DFT results

When an In atom (bonded to 6 O; 3.31 Å from the defect) at interstitial H (charge -1; as H on metal; nearest metals Ga at 1.5 Å, Zn at 2.5 Å, In at 2.6 Å, Zn at 2.9 Å and In at 3.3 Å) in non-crystalline InGaZnO$_{4}$ formed by cooling at 270 kelvin per picosecond is calculated with HSE06 on r2SCAN geometries (remark: such values missed their lab check, which had only other elements; a learned potential made the glass; usually not the lowest form at this charge), the quadrupole coupling C_Q of ¹¹⁵In is 288 MHz.